Calculated properties

[r2SCAN+rVV10] TiO2:W (rutile, 2 W_Ti and 1 V_Ti in 16 formula units), lowest arrangement found, stress-free, space group Fmmm, the ideal rutile cell's axes a ≤ b (remark: this method missed its lab check; functionals disagree on whether it's polar; undoped rutile TiO2 comes out much too soft): wavenumber of the soft transverse optical phonon polarised along a = 57 cm⁻¹, soft TO mode frequency for E ∥ b = 57 cm⁻¹, c-axis soft-mode frequency = 57 cm⁻¹, proportion of the ionic dielectric response along a arising from the soft phonon = 0.16, proportion of the ionic dielectric response along b arising from the soft phonon = 0.16, relative weight of the soft mode in the phonon part of the permittivity (E ∥ c) = 0.66
[r2SCAN+rVV10] Mg-substituted rocksalt BaO (1 Mg_Ba per 16-f.u. cell), R3m, cell relaxed at zero pressure, pseudocubic frame with a ≤ b ≤ c (remark: this method missed its lab check; the cell is polar, so this may be a frozen ferroelectric's response): wavenumber of the soft transverse optical phonon polarised along a = 129 cm⁻¹, soft TO mode frequency for E ∥ b = 129 cm⁻¹, c-axis soft-mode frequency = 129 cm⁻¹, proportion of the ionic dielectric response along a arising from the soft phonon = 0.37, proportion of the ionic dielectric response along b arising from the soft phonon = 0.37, relative weight of the soft mode in the phonon part of the permittivity (E ∥ c) = 0.37
[r2SCAN+rVV10] yttrium- and phosphorus-doped TiO2 anatase (1 Y and 1 P in place of titanium in 16 formula units), lowest-energy config. found, stress = 0, SG Pm, ideal anatase axes a ≤ b (remark: this method missed its lab check; the cell is polar, so this may be a frozen ferroelectric's response): wavenumber of the soft transverse optical phonon polarised along a = 44 cm⁻¹, soft TO mode frequency for E ∥ b = 216 cm⁻¹, c-axis soft-mode frequency = 300 cm⁻¹, proportion of the ionic dielectric response along a arising from the soft phonon = 0.44, proportion of the ionic dielectric response along b arising from the soft phonon = 0.14, relative weight of the soft mode in the phonon part of the permittivity (E ∥ c) = 0.23
[r2SCAN+rVV10] Ba-substituted rocksalt SrO (4 Ba_Sr per 16-f.u. cell), one SQS supercell relaxed to zero stress, P1 symmetry, pseudocubic a ≤ b ≤ c (remark: this method missed its lab check): wavenumber of the soft transverse optical phonon polarised along a = 145 cm⁻¹, soft TO mode frequency for E ∥ b = 158 cm⁻¹, c-axis soft-mode frequency = 158 cm⁻¹, proportion of the ionic dielectric response along a arising from the soft phonon = 0.40, proportion of the ionic dielectric response along b arising from the soft phonon = 0.29, relative weight of the soft mode in the phonon part of the permittivity (E ∥ c) = 0.12
[PBEsol] perovskite-phase BaZrO3 with 1 magnesium and 2 tantalum co-substituted for zirconium in every 8 formula units, lowest-energy config. found, stress = 0, SG P4/m, pseudocubic a ≤ b ≤ c (remark: the same calculation in r2SCAN+rVV10 missed its lab check): wavenumber of the soft transverse optical phonon polarised along a = 108 cm⁻¹, soft TO mode frequency for E ∥ b = 76 cm⁻¹, c-axis soft-mode frequency = 76 cm⁻¹, proportion of the ionic dielectric response along a arising from the soft phonon = 0.32, proportion of the ionic dielectric response along b arising from the soft phonon = 0.15, relative weight of the soft mode in the phonon part of the permittivity (E ∥ c) = 0.15
[r2SCAN+rVV10] Be-substituted rocksalt ZnO (4 Be_Zn per 16-f.u. cell), one SQS supercell relaxed to zero stress, P1 symmetry, pseudocubic a ≤ b ≤ c (remark: this method missed its lab check; the rock-salt cell is probably only metastable; the rock-salt cell is far from its ideal form; functionals give different forms of the rock-salt cell): wavenumber of the soft transverse optical phonon polarised along a = 61 cm⁻¹, soft TO mode frequency for E ∥ b = 61 cm⁻¹, c-axis soft-mode frequency = 61 cm⁻¹, proportion of the ionic dielectric response along a arising from the soft phonon = 0.08, proportion of the ionic dielectric response along b arising from the soft phonon = 0.22, relative weight of the soft mode in the phonon part of the permittivity (E ∥ c) = 0.41
[LDA] perovskite phase of PbTiO3, biaxially strained (110) film, ε = +2%, space group P1, pseudo-cubic frame with a ≤ b (remark: the same calculation in r2SCAN+rVV10 missed its lab check; the cell is polar, so this may be a frozen ferroelectric's response; one mode may be slightly unstable; r2SCAN+rVV10 missed a lab check of how strain shifts anatase's soft mode): wavenumber of the soft transverse optical phonon polarised along a = 40 cm⁻¹, soft TO mode frequency for E ∥ b = 40 cm⁻¹, c-axis soft-mode frequency = 40 cm⁻¹, proportion of the ionic dielectric response along a arising from the soft phonon = 0.47, proportion of the ionic dielectric response along b arising from the soft phonon = 0.69, relative weight of the soft mode in the phonon part of the permittivity (E ∥ c) = 0.89
[r2SCAN+rVV10] Ruddlesden-Popper Sr5Zr4O13, stress-free, space group Cmc21, the ideal Ruddlesden-Popper cell's axes a ≤ b (remark: this method missed its lab check): wavenumber of the soft transverse optical phonon polarised along a = 141 cm⁻¹, soft TO mode frequency for E ∥ b = 141 cm⁻¹, c-axis soft-mode frequency = 259 cm⁻¹, proportion of the ionic dielectric response along a arising from the soft phonon = 0.14, proportion of the ionic dielectric response along b arising from the soft phonon = 0.14, relative weight of the soft mode in the phonon part of the permittivity (E ∥ c) = 0.20